{"compound": "α-quartz SiO2", "system": "v_O–C_Si complex, net spin 0 μB at charge 0 and 1 μB at charge -1, in a metastable form at charge -1", "method": "r2SCAN", "remark": "one vibration describes it poorly; from an extrapolated curve; such barriers missed their lab check, and real ones can be far lower", "classical electron capture barrier at charge 0 from the configuration coordinate diagram [eV]": 0.47, "Marcus activation energy for electron capture by the defect in charge state 0 [eV]": 0.35, "hole capture barrier from Marcus theory (initial charge state -1) [eV]": 2.28}
{"compound": "InGaZnO4", "space_group": "P2/m", "system": "Hf on In's site next to Li on Zn's site, Ga and Zn ordered in rows, charge +1, spin 1/2, on the In site with 6 O at a mean 2.19 Å, about C1 symmetry, nucleus: O with 2 Ga at 1.91 to 2.11 Å and 2 Zn at 1.98 to 2.02 Å, 2.67 Å from the atom with the most spin", "method": "PBEsol on HSE06 geometries", "isotropic part of the ¹⁷O hyperfine tensor [MHz]": -1.02, "anisotropic part b of the ¹⁷O hyperfine interaction (A∥ = a_iso + 2b) [MHz]": -6.62, "¹⁷O CQ [MHz]": -2.06, "local spin population from Voronoi analysis [electrons]": 0.038}
{"compound": "isolated-molecule (gas-phase) reaction Ta(N(CH3)2)5 + N2H4 → Ta(N(CH3)2)4(NH2NH) + HN(CH3)2", "method": "ωB97M-V//ωB97X-D3(BJ)", "remark": "this method missed its lab check on activation energies", "ΔH‡(298 K) relative to separated reactants on the singlet surface [kJ mol⁻¹]": 17.6}
{"compound": "orthorhombic Hf0.5Zr0.5O2(100)/amorphous SiO2 stack", "system": "added Al atom (bonded to 4 O at 1.75 to 1.85 Å; 0.9 Å into the orthorhombic Hf0.5Zr0.5O2 from the interface) at an O vacancy with 2 Al in place of Zr and Hf beside it (charge 0; 1.2 Å into the orthorhombic Hf0.5Zr0.5O2 from the interface) in a stack", "method": "PBEsol ΔSCF on HSE06 geometries", "remark": "atoms' shifts narrowly missed their lab check; one small model of the interface; the alloy is an ordered stand-in", "core-level Al 2p binding energy (from the valence band maximum of orthorhombic Hf0.5Zr0.5O2, calibrated to one measured line) [eV]": 72.76}
{"compound": "zinc-blende GaP", "space_group": "F-43m", "system": "v_P, net spin 0 μB at charge +3 and 1 μB at charge +2", "method": "HISS", "remark": "one charge is never the lowest (negative U); this method missed its lab check", "transition level ε(3+/2+) measured from the VBM [eV]": 0.47, "transition level ε(3+/2+) measured down from the CBM [eV]": 2.07}
{"compound": "a free-standing (010) film of 6 cation layers cut from polar orthorhombic (Pca21) Hf0.5Zr0.5O2", "system": "polar axis c, Hf and Zr in alternate planes, at -1.5% biaxial strain, bare", "method": "PBEsol on r2SCAN+rVV10 geometries", "remark": "not checked against measurements; it may have no barrier to the lower form; only metastable", "surface energy σ (mean of both faces, relative to the equally strained crystal) [J/m²]": 1.88, "ΔE vs. unstrained bulk m-phase (P21/c) [meV per cation]": 575.0, "magnitude of the vacuum-level step across the film [eV]": 0.00}
{"compound": "clean Si(001)-(2×1) apart from the reaction site", "system": "reaction SnH3* → SnH2* + H* (decomposition of an adsorbed fragment; the group's H moves to a surface Si atom that is three or more bonds from its site, and its Sn atom bonds to a surface Si atom that is two bonds from its site) at the two atoms of one dimer (Si-SnH3 and Si-H), 2.36 nm² cell", "method": "transition-state theory on HSE06-D3(BJ)//r2SCAN+rVV10", "remark": "r2SCAN+rVV10 missed its lab check on barriers; a state with two lone dangling bonds may have a lower, spin-polarized form", "log10 of the rate coefficient for crossing the barrier, in s⁻¹, at 400 °C": 10.7, "log10 of the rate coefficient for crossing the barrier, in s⁻¹, at 600 °C": 11.0, "log10 of the rate coefficient for crossing the barrier, in s⁻¹, at 800 °C": 11.2, "log10 of the rate coefficient for crossing the barrier, in s⁻¹, at 1000 °C": 11.3}
{"compound": "amorphous indium-gallium oxide (1:5 In:Ga)", "system": "O atom (bonded to 1 In and 2 Ga; 3.22 Å from the defect) at interstitial H (charge -1; as H on metal; nearest metals Ga at 1.6 Å, Ga at 2.3 Å, Ga at 2.4 Å, Ga at 2.8 Å and Ga at 3.0 Å)", "method": "LAK on r2SCAN geometries", "remark": "such values missed their lab check; a learned potential made the glass; usually not the lowest form at this charge", "¹⁷O quadrupolar coupling constant C_Q [MHz]": 5.31}
{"compound": "clean cubic TaN(100) in a distorted geometry", "system": "surface Ta atom (bonded to 5 N, and to Cl and Mo of the adsorbate; 0.4 Å below the adsorbate-free surface's top heavy atom) beside intact adsorbed MoOCl4, coverage 0.65 per nm²", "method": "r2SCAN+rVV10", "remark": "the thin slab distorts; the surface is metastable, as it has a lower form; partly dissociated, with a bond stretched by over 18%; at best metastable, as a reacted form is lower", "distance from Ta to its nearest bonded N neighbour [angstrom]": 2.19, "longest Ta-N bond distance [angstrom]": 2.33, "tantalum–chlorine bond distance to the adsorbate [angstrom]": 2.40, "tantalum–molybdenum bond distance to the adsorbate [angstrom]": 2.74}
{"compound": "interstitial C near the interface of nitrided SiO2 on the polar faces of 4H-SiC", "system": "0.6 Å into the amorphous SiO2 from interface 2, the C face, (000-1), of 4H-SiC against nitrided SiO2, bonded to 1 N + 1 O + 1 Si at charge +2, bonded to 1 N + 1 O + 2 Si at charge -2", "method": "HSE06", "remark": "one site in one model; one charge is only metastable; includes a wider rearrangement of the stack; this method missed its lab check", "(-1/-2) charge transition level above the a-SiO2 VBM [eV]": 5.86, "trap level (-1/-2) below EC of a-SiO2 [eV]": 1.62}
{"compound": "rock salt Zn0.67Mg0.33O with Ca on 4.17% of the cation sites", "system": "stress-free, one quasi-random Zn30Mg16Ca2O48 cell", "method": "r2SCAN+rVV10", "remark": "not checked against measurements", "unit-cell dimension a [angstrom]": 4.259}
{"compound": "anatase TiO2", "system": "interstitial La diffusion, path: the lowest for long-range travel within one plane, charge +3", "method": "r2SCAN", "remark": "a rival form or path lies close; not checked against measurements", "slope of migration energy vs. tensile biaxial strain in the (001) plane [meV/%]": -12, "(∂Em/∂ε)_min over orientations, uniaxial stress along [100], tension positive [meV/%]": -55, "highest change in migration barrier per unit tensile strain over all orientations, uniaxial stress along [100] [meV/%]": 45}
{"compound": "4H-SiC", "system": "H_i–O_C complex, on the quasi-cubic site of C, net spin 1 μB at charge 0 and 0 μB at charge -1, in a metastable form at charge 0", "method": "HSE06", "remark": "one vibration describes it poorly; such barriers missed their lab check, and real ones can be far lower", "classical electron capture barrier at charge 0 from the configuration coordinate diagram [eV]": 0.28}
{"compound": "gas-phase ligand exchange between MoI4 and SiH(CH3)3 to form MoHI3 and SiI(CH3)3", "method": "CCSD(T)//ωB97X-D3(BJ)", "remark": "not checked against measurements", "298 K reaction enthalpy [kJ mol⁻¹]": 33.0}
{"compound": "β-ZrF4 (-111) surface", "system": "ligand transfer F* + Ga(CH3)3 → CH3* + GaF(CH3)2, which hands CH3 to a top Zr atom (originally bonded to 6 F), 1.80 nm² cell", "method": "ωB97M-V//r2SCAN+rVV10", "remark": "not checked against measurements", "adsorption energy of the reactant in the initial state, negative when bound [eV]": -0.62, "energy of the separated products relative to the separated reactants [eV]": 1.12, "final-state energy before desorption, relative to the separated reactants [eV]": -0.59, "desorption energy (E_des) of the gas-phase product [eV]": 1.71}
{"compound": "TiBr4 adsorbed on Al-terminated γ-TiAl(110) precovered with 17.5 Al per nm²", "system": "1.37 nm² cell", "method": "r2SCAN+rVV10//rev-vdW-DF2", "remark": "the same calculation in rev-vdW-DF2 missed its lab check on clean surfaces; the energy of spin polarization is rev-vdW-DF2's; the slab's lower magnetic state isn't used", "energy of adsorption (negative = exothermic) [eV]": -1.93, "ΔE_ads relative to the clean surface (positive = weaker adsorption) [eV]": 0.62}